Simulation summary

Calculations on the Ni_{Pd} defect (next to 12 Pd) in Pd7Ti [C2/m] (1 in 28) with DFT-r2SCAN yield a N(E) within ~0.4 eV of EF of 0.820 states/eV per atom, a spin polarisation of the electronic states near the Fermi level of -4.97 %, a net magnetic moment of the simulation cell (spin only) of 1.309 μB and a maximum local spin moment of 1.126 μB.
Calculations on the neutral Ge_{i} defect in ScLa2Ge2 [P4/mbm] (30-atom cell) with DFT (LDA) yield a N(E) within ~0.4 eV of EF of 0.788 states/eV per atom.
With DFT-PBEsol, we obtain for a neutral Cu-on-Pt antisite in WPt4Cu3 [C2/m] (32-atom cell) (remark: doubtful: it relaxed to a cell whose proportions differ from the given one's by over 8%) a N(E) within ~0.4 eV of EF of 0.574 states/eV per atom.
With optB86b-vdW, we obtain for the Hf_{Sc} defect in Sc2C (discandium carbide) [P-3m1] (1 in 18) a N(E) within ~0.4 eV of EF of 0.852 states/eV per atom.
With r2SCAN+D3(BJ), we obtain for Sn3ZrS5Te3 [P3m1] a N(E) within ~0.4 eV of EF of 0.218 states/eV per atom.
Calculations on a neutral Sc vacancy in ScRhCu2 [P4/mmm] (32-atom cell) with HSE12s yield a N(E) within ~0.4 eV of EF of 0.186 states/eV per atom.
Calculations on a neutral Ge vacancy (site 3 of 5) in SnGe5 [P-3m1] (36-atom cell) with DFT-PBEsol (remark: doubtful) yield a N(E) within ~0.4 eV of EF of 0.226 states/eV per atom.
With MS0, we obtain for the neutral Sn_{Te} defect (7-fold site) in SnPdTe4 [P2/m] (24-atom cell) a N(E) within ~0.4 eV of EF of 0.449 states/eV per atom.
With DFT-r2SCAN, we obtain for the Cd_{Al} defect in B8 aluminum arsenide (1 in 24) a N(E) within ~0.4 eV of EF of 0.237 states/eV per atom.
Calculations on a neutral Cu interstitial in CuPS [Pnma] (24-atom cell) with mTASK yield a N(E) within ~0.4 eV of EF of 0.081 states/eV per atom.
Calculations on Nb2Hf4C3N3 [P2/m] with DFT-r2SCAN yield a N(E) within ~0.4 eV of EF of 0.267 states/eV per atom.
With LAK, we obtain for the neutral V_{Te} defect (site 2 of 6) in MoTiSeTe3 [P3m1] (36-atom cell) (remark: doubtful: the cell, or its vacuum, may be too small for this result) a N(E) within ~0.4 eV of EF of 0.277 states/eV per atom.
Calculations on a neutral Ti vacancy (next to 8 Al and 4 Ti) in Ti3Nb3Al10 [Cmmm] (32-atom cell) with DFT-HSE06 yield a N(E) within ~0.4 eV of EF of 0.405 states/eV per atom.
Calculations on the As_{S} defect (next to 1 Hf and 2 Ti) in SnTi2HfS8 [C2/m] (1 in 32) with DFT (LDA) yield a N(E) within ~0.4 eV of EF of 0.292 states/eV per atom.
With OFR2, we obtain for GaNi3Ca2Si4 [P-4m2] a N(E) within ~0.4 eV of EF of 0.402 states/eV per atom.
With DFT-r2SCAN, we obtain for the O_{C} defect in Ta3CN2 [P-6m2] (1 in 8) a N(E) within ~0.4 eV of EF of 0.320 states/eV per atom.
Calculations on the neutral V_{Ag} defect in Ag2La5Sb [I4/mcm] (32-atom cell) with r2SCAN+SOC yield a N(E) within ~0.4 eV of EF of 1.180 states/eV per atom.
Calculations on a neutral Y vacancy (site 2 of 2) in Y8InSn5 [I-4] (28-atom cell) with DFT-HSE06 yield a N(E) within ~0.4 eV of EF of 0.472 states/eV per atom.
With DFT-r2SCAN, we obtain for the neutral Co_{i} defect in Co2SrGeP [I4mm] (25-atom cell) a N(E) within ~0.4 eV of EF of 0.554 states/eV per atom.
With BLYP, we obtain for Zr substituting for Ta in Hf2Ta2V3C7 [R-3m] (25% Zr) a N(E) within ~0.4 eV of EF of 0.415 states/eV per atom.
With r2SCAN+D3(BJ), we obtain for Ta4Se5S3 [Cm] a N(E) within ~0.4 eV of EF of 0.447 states/eV per atom, a G_VRH of 24.62 GPa, a VRH Young's modulus of 62.07 GPa, a formation energy referenced to the R-3m phases of TaSe2 and TaS2 of 0.371 meV per atom and a Voigt-Reuss-Hill Poisson ratio ν_VRH of 0.261.
Calculations on TiZr3Te8 [R-3m] with r2SCAN+D3(BJ) yield a N(E) within ~0.4 eV of EF of 0.292 states/eV per atom.
Calculations on BaSiGe [P2/c] with vdW-DF2 yield a N(E) within ~0.4 eV of EF of 0.226 states/eV per atom.
Calculations on dhcp aluminum with DFT (LDA) yield a N(E) within ~0.4 eV of EF of 0.390 states/eV per atom.